Computed values

We ran r2SCAN+U on V2TiGaO6 (#146) and found that its magnetic moment is 0.00 μB per atom.
We ran r2SCAN+rVV10 on Cd2CaSb2 (#164) and found that its mean Bader basin volume (Ca) is 15.3 Å³, its mean Bader basin volume (Cd) is 23.5 Å³ and its mean Bader basin volume (Sb) is 39.8 Å³.
We ran r2SCAN on NiMn3Zr2 (#166) and found that its formation energy is -0.25 eV per atom.
When Rb2ZrP2O8 (#147) is calculated with r2SCAN shifted to the HSE06 gap, the refractive index at 589 nm (across c) is 1.61 and the refractive index at 589 nm (along c) is 1.60.
When ErSm2Rb3Te6 (#12) is calculated with r2SCAN+rVV10, the volume is 37.3 Å³ per atom.
When Na4BaCl6 (Cmcm) is calculated with HSE06, the calculated least direct gap is 6.44 eV and the calculated band gap with spin-orbit coupling is 6.30 eV.
When LaAs3 (#12) is calculated with r2SCAN, the elastic constant (C46) is -6.9 GPa.
When MgNpO4 (Cmmm) is calculated with r2SCAN+U, the calculated band gap is 1.85 eV.